the insertion MoO2Br2(g) + SiCl2(g) → MoO2(SiBrCl2)Br(g) was studied in ωB97X-D3(BJ), where its Mo–Br interatomic distance for the bond that reacts in the first reactant equals 2.38 Å, its MBO(Mo–Br) for the reacting bond in the first reactant equals 1.03 and its Mo Hirshfeld charge (first reactant) equals 0.83 e.